{"formula": "NaPuCl5", "sg": "C2/c", "xc": "r2SCAN+U", "atomic volume [Å^3/atom]": 28.4}
{"formula": "ScZnInGa", "sg": "Pmmm", "xc": "r2SCAN", "atomic volume [Å^3/atom]": 18.4}
{"formula": "Cr6Rh5Ir", "sg": "Immm", "xc": "r2SCAN", "atomic volume [Å^3/atom]": 13.6}
{"formula": "Sm5Ir2", "sg": "C2/c", "xc": "r2SCAN", "atomic volume [Å^3/atom]": 27.7}